bare Ni(100) with adsorbed AlMe2Cl (molecular adsorbate, areal density 1.04 nm⁻²) was studied in rev-vdW-DF2 (remark: at best metastable, as a reacted form is lower in r2SCAN+rVV10), where its shortest bond from adsorbate Al to surface Ni equals 2.36 Å.
Within rev-vdW-DF2, Al(N(CH3)2)2(Me-amd) adsorbed on Al/Ni-terminated NiAl(110) (Me-amd: N,N'-dimethylacetamidinate) is found to have a shortest bond from adsorbate Al to surface Ni of 2.34 Å, a shortest bond from adsorbate Al to surface Al of 2.76 Å, a shortest bond from adsorbate N to surface Al of 2.03 Å, a longest Al-N bond length within the adsorbate of 1.97 Å, a longest C-N bond length within the adsorbate of 1.48 Å and a C-C bond length within the adsorbate of 1.51 Å.